First-principles data

formula, symmetry, theory, bulk elastic modulus [GPa]
IrSbSe₄, "C2/m, no. 12", r2SCAN+rVV10, 32
CsRu2S2, I4/mmm, r2SCAN+rVV10, 74
yttrium sulfide Y₂S, "P4/nmm, no. 129", r2SCAN meta-GGA, 69
vanadium antimonide V₂Sb, "I4/mmm, no. 139", DFT (PBEsol), 120
Ta2Nb3Mo2, I4/mmm, r2SCAN meta-GGA, 207
Dy₂Fe₁₄Al₃ intermetallic, "R3m, no. 160", r2SCAN meta-GGA, 120
Ti₂GeSi, "P2₁/m, no. 11", r2SCAN meta-GGA, 145
SrHgPb intermetallic, "P6₃mc, no. 186", r2SCAN+rVV10, 42
Ni₅InAl₂ intermetallic, "Cmmm, no. 65", r2SCAN meta-GGA, 172
WCaSrBaO₆, "Pc, no. 7", r2SCAN meta-GGA, 124
Sr2LuRuO6, P21/c, r2SCAN meta-GGA, 156
Pb₃₁GeSe₃₂, "R3m, no. 160", DFT-LDA, 56
palladium indium selenide Pd₂InSe₃, "P3̄m1, no. 164", r2SCAN meta-GGA, 56
yttrium carbide Y₃C, "Immm, no. 71", r2SCAN+D4, 58
CsTeSe₃, "P2₁/c, no. 14", r2SCAN+rVV10, 19
nickel rhodium arsenide NiRhAs, "P4/nmm, no. 129", r2SCAN meta-GGA, 208